intermetallic CdRhNiIn [F-43m] | HISS | volume: 15.5 Å³/atom
CaZr2Pt2 [I4/mmm] | PET-OMAD-S (machine-learned potential) | bulk modulus: 111 GPa